Simulation summary

[TASK] La2Hf2O7 pyrochlore: calculated TASK lowest direct band gap minus fundamental band gap = 0.05 eV
[HSE06] Be2SnSiP4 (space group I-4): calculated E_g (direct) = 1.89 eV, calculated band gap with SOC = 1.60 eV, calculated density = 3.31 g/cm³, formation energy ΔE_cp relative to the most competing phases = 23 meV atom⁻¹
[r2SCAN] Pd2Be (space group I4/mmm): G-modulus = 70 GPa, modulus of elasticity = 187 GPa
[revTPSS] W4Al (space group I4/m): formation energy = 0.01 eV/atom
[r2SCAN] Ag2ZnO2 (silver zinc oxide) (space group P41212, tetragonal), (210) surface plane: surface formation energy = 0.86 J/m2
[r2SCAN+rVV10] KV3O8 (potassium vanadium oxide) (space group P21/m, monoclinic): mean atomic volume = 12.8 Å^3/atom
[r2SCAN] TiPd4Zn3 intermetallic (space group Im-3m, cubic), (110) surface plane: E_ad of O using r²SCAN = -1.23 eV, ΔE_ads(CO) at the r²SCAN level = -1.28 eV, r2SCAN adsorption energy of O relative to that of CO = 0.05 eV
[r2SCAN+rVV10] stannite-type Cu2HgSiTe4, (102) surface plane: surface formation energy = 0.48 J/m2
[r2SCAN] Ti13Ni6Pt12N6 (titanium nickel platinum nitride) (space group Pm-3m, cubic): mean atomic volume = 13.1 Å^3/atom
[r2SCAN] Sc2Mg3Sn3 (space group P63/mcm), (30-34) surface: surface formation energy = 0.87 J/m2
[r2SCAN+rVV10] A-La2O3, (01-11) surface plane: surface formation energy = 0.94 J/m2
[r2SCAN+D4] PtBiSb (platinum bismuth antimonide) (space group P3m1, trigonal): formation energy = -0.29 eV/atom
[r2SCAN+rVV10] In17N12 (indium nitride) (space group P-4m2, tetragonal): formation energy = -0.09 eV/atom
[PBEsol] LuYSeS (space group R3m): G-modulus = 57 GPa, modulus of elasticity = 142 GPa
[r2SCAN] TmHfN2 (thulium hafnium nitride) (space group I41/amd, tetragonal), (001) surface plane: surface formation energy = 1.56 J/m2
[r2SCAN] Cu3AsTe4 (space group I-42m, tetragonal): total magnetic moment per atom = 0.00 μB per atom